DFT results

Formula	Symmetry	Case	Functional	Result	experiment
Al4YN5	R-3m	-	PBE	density 4.587 g/cm³; mean distance to the nearest neighbour 2.105 Å; lattice constant a 3.012 Å; lattice constant c 36.90 Å; mean distance from the Al site to its 6 nearest neighbours 2.089 Å	-
Pb4Ta4C5Ge3	P3m1	-	rev-vdW-DF2	density 9.585 g/cm³; mean distance to the nearest neighbour 2.328 Å; lattice constant a 3.624 Å; lattice constant c 27.88 Å; mean distance from the Ta site to its 4 nearest neighbours 2.322 Å	-
MnCaSb2	I4/mmm	under 8 GPa	r2SCAN	density 6.194 g/cm³; mean distance to the nearest neighbour 2.872 Å; mean distance from the Ca site to its 12 nearest neighbours 3.269 Å	MnCaSb2 (SrZnSb2 type, Pnma) at ambient pressure: density 5.43 g/cm³ (single crystal, X-ray density, X-ray diffraction)
CdTlAg4La2	P4/mmm	-	PBE	density 8.818 g/cm³; mean distance to the nearest neighbour 3.137 Å; lattice constant a 5.139 Å; lattice constant c 7.316 Å; mean distance from the Tl site to its 8 nearest neighbours 3.189 Å	-
Se	Pbam	under 1 GPa	r2SCAN	density 5.231 g/cm³; mean distance to the nearest neighbour 2.382 Å; shortest distance from Se to another atom 2.382 Å	Se (gray (metallic), hexagonal, P3121) at ambient pressure: density 4.81 g/cm³ (293 K)
Ni	I4/mmm	-	PBEsol	density 9.299 g/cm³; mean distance to the nearest neighbour 2.399 Å; lattice constant a 2.895 Å; lattice constant c 2.501 Å; shortest distance from Ni to another atom 2.399 Å	Ni (fcc, Fm-3m): density 8.91 g/cm³ (298 K)
Al2AsSb	P3m1	-	r2SCAN	density 3.985 g/cm³; mean distance to the nearest neighbour 2.522 Å; lattice constant a 4.180 Å; lattice constant c 6.903 Å; mean distance from the Al site to its 4 nearest neighbours 2.571 Å	-
B1 ZnTe	-	-	PBEsol	density 7.067 g/cm³; mean distance to the nearest neighbour 2.830 Å; lattice constant a 5.661 Å; mean distance from the Zn site to its 6 nearest neighbours 2.830 Å	ZnTe (F-43m): density 5.72 g/cm³